{"compound": "(100)-oriented tetragonal HfNi2Si2 surface", "space_group": "I4/mmm, No. 139", "system": "7.4 Å thick layer", "method": "r2SCAN meta-GGA", "γ_surf [J/m^2]": 2.4}